Computed values

When an ordered monolayer of the phosphonic acid C4H11O3P (R-PO(OH)2 → RPO3H* + ½ H2, R = butyl) on pristine Ta-terminated θ-TaN (0001) surface is calculated with optB88-vdW on rev-vdW-DF2 geometries (remark: this kind of calculation missed its lab check; at one density or more, a head's P has sunk onto the metal, so it's no plain phosphonate; at one density or more, a proton has passed between the heads, so the equation gives their average form; at one density or more, a packing that reacted further is lower, so the layer may not last), the grafting density giving the lowest per-molecule energy (of 3.36, 3.84 and 4.48) is 3.84 molecules/nm².

When CH3CH(CH2)O adsorbed on the Si/Ti termination of Ti5Si3(0001) is calculated with rev-vdW-DF2 (remark: the program warned about an electronic state; some starts fell apart, so it may be short-lived), the sum of net atomic Bader charges over the adsorbate is -1.30 e, the change in work function due to adsorption of one adsorbate per 1.44 nm² is -0.61 eV and the ω_max of the adsorbate (harmonic) is 3027 cm-1.

When a Te–Be defect pair (Te_As–Be_Ga) in zinc blende GaAs (space group F-43m) (charge 0, atom: Ga with 3 As at 2.43 Å and 1 Te at 2.67 Å, 2.7 Å from the defect) is calculated with r2SCAN meta-GGA, the ground-state q_Bader(Ga) is 0.65 e and the Ga Bader charge variation ΔQ with respect to the perfect lattice is -0.02 e.

When an O atom (of a hydroxyl; neighbours Zn at 2.05 Å (which has 4 O), Ga at 2.08 Å (5 O), Zn at 2.15 Å (4 O); H at 0.978 Å; 0.98 Å from the defect) at interstitial H (charge +1; as a hydroxyl; nearest metals Zn at 2.4 Å, Ga at 2.4 Å, Zn at 2.4 Å, Ga at 2.6 Å and Zn at 3.0 Å) in amorphous Ga-Zn mixed oxide with a molar Ga-to-Zn ratio of 1:1 (1 eV line broadening, absolute energy scale set by the measured peak of ZnO) is calculated with LAK with a full core hole on r²SCAN geometries (remark: not checked against measurements; a learned potential made the glass), the absorption cross-section at the only O K-edge peak is 1.43 Mb.

We ran r²SCAN ΔSCF on r²SCAN+rVV10 geometries on a surface Mo atom (bonded to H and 10 Mo; 0.1 Å above the adsorbate-free surface's top heavy atom) beside intact adsorbed (3-aminopropyl)triethoxysilane on clean Mo(110) (0.65 nm⁻² coverage) (remark: its lab check passed, but had no case like this) and found that its BE(Mo 3d5/2) relative to the Fermi edge with single-line experimental calibration is 227.67 eV, its Mo 3d5/2 chemical shift referenced to the substrate's own Mo 3d5/2 line is -0.22 eV, its Mo 3d5/2 BE shift from the substrate line (initial-state part only) is -0.11 eV and its ΔBE_final(Mo 3d5/2) vs. substrate peak is -0.11 eV.

When a N–N defect pair (N_O–N_O) in C-type Y2O3 (charge +3, spin 1/2, about C1 symmetry, nucleus: N with 1 N at 1.18 Å and 3 Y at 2.42 to 2.78 Å, part of the defect, 1.18 Å from the atom with the most spin) is calculated with r²SCAN on HSE06 geometries (remark: in a test radical the isotropic part was over 25% off the all-electron value), the isotropic ¹⁴N hfcc is 16.1 MHz and the axial part b of the ¹⁴N hyperfine interaction (A∥ = a_iso + 2b) is 23.4 MHz.

We ran r2SCAN meta-GGA on a Ga atom (bonded to 4 O at 1.83 to 1.96 Å) in a-InGaZnO (In:Ga:Zn = 1:4:1) (quenched structure 8, no defects) (remark: such values missed their lab check; a learned potential made the glass) and found that its NQCC C_Q for Ga-71 is 24.1 MHz and its ηQ is 0.85.

We ran r2SCAN meta-GGA on an N DB (backed by 2 Ga + 1 Al) near the Al2O3/Al0.25Ga0.75N(0001) interface (1.1 Å into the Al0.25Ga0.75N from interface 2, the N face, (000-1), of Al0.25Ga0.75N against Al2O3, total charge 0, reaction: N-H → bare N + H on a nearby anion) (remark: one path at one site in one model; not checked against measurements) and found that its ΔE‡ (forward) is 2.15 eV.

When the reaction Rh(EtCp)(cod)* → Rh(cyclo[CH2CH2CHCHCH2CHCHCH])(EtCp)* + H* on Rh(111) precovered with 1.3 (EtCp) per nm² (1.57 nm² cell, cod: 1,5-cyclooctadiene) is calculated with RPBE//rev-vdW-DF2, the transition-state destabilisation relative to the clean surface, both energies referenced to the gas (positive = less stable) is 0.53 eV.

We ran TASK on a regular O atom (as a self-trapping site) near the interface of SiO2 on the polar faces of 4H-SiC (0.9 Å into the amorphous SiO2 from interface 1, the Si face (0001) of 4H-SiC against SiO2, site bonded to 2 Si) (remark: one site in one model; shallow levels aren't counted) and found that its lowest-energy charge state throughout the 4H-SiC gap is 0.00 e.

When perovskite SrTiO3 with 2 Na for Sr and 2 Nb for Ti in 8 formula units (one quasi-random cell, stress-free, space group P1, pseudocubic axes a ≤ b ≤ c) is calculated with GGA-PBEsol (remark: not checked against measurements; functionals give different space groups), the a-axis length is 3.900 Å, the unit-cell dimension b is 3.903 Å, the lattice parameter c is 3.908 Å, the V/Z is 59.48 Å3, the mean angle subtended at a shared anion by adjacent octahedral cations is 167.0 deg and the max. cell-angle deviation from 90° is 0.1 deg.

We ran HSE06 on r²SCAN geometries on a Zn atom (bonded to 4 O and 1 H; to 4 O without the defect; 1.98 Å from the defect) at an O vacancy with one H 3.5 Å away (charge -1; as H on metal; the missing O was bonded to 2 Ga and 1 Zn; the metals nearest to the vacant site are Ga at 1.3 Å, Ga at 1.8 Å, Zn at 2.1 Å, Ga at 3.2 Å and Ga at 3.5 Å) in amorphous Ga-Zn oxide (Ga:Zn = 2:1) (remark: such values missed their lab check; a learned potential made the glass; metals trap two of the electrons; the sign means little, as η is near 1) and found that its nuclear quadrupole coupling constant C_Q of ⁶⁷Zn is 16.9 MHz.

We ran RPBE//r²SCAN+rVV10 on the ligand transfer F* + NbCl5 → Cl* + NbFCl4, which hands Cl to a top Si atom (originally bonded to 3 O and 1 F) on amorphous SiO2 with 4.1 F per nm² (1.45 nm² cell) (remark: r2SCAN+rVV10 missed its lab check on barriers; one patch of a glass that a learned potential made; the surface is metastable, as it has a lower form) and found that its forward activation barrier starting from the adsorbed reactant is 1.14 eV, its ETS − E_separated reactants is 1.57 eV, its reverse activation barrier relative to the adsorbed products is 0.95 eV and its highest overall barrier between any state and a later state, with the desorption step counted is 1.57 eV.

When an unsupported 1.13-nm-thick nanosheet with (11-20) faces, made of MoP (space group P-6m2) (slab of 7 atomic layers, ordered O adlayer (5.6 atoms/nm²) on the top surface) is calculated with PBEsol + non-self-consistent spin-orbit coupling on rescaled r²SCAN geometries (remark: functionals differ widely on its moments; run without spin, though it may be magnetic), the density of states at the Fermi energy per conductor atom is 0.537 states/(eV atom).

When the V_Ti–F complex in Ti2CN (space group I41/amd) (F adjacent to 5 Ti and 1 C, with off-site displacement of host C) is calculated with r2SCAN meta-GGA, the Bader charge on F is -0.85 e and the volume of the F atom's Bader basin is 10.8 Å3.

When the reaction ZrH3* + F* + SiH4(g) → ZrH4* + SiH3F(g) at a top Zr atom (originally bonded to 6 F) on β-phase ZrF4(-111) (A = 1.80 nm² per surface cell) is calculated with HSE06-D3(BJ)//r²SCAN+rVV10 (remark: not checked against measurements), the energy of reaction for ligand uptake is 0.31 eV.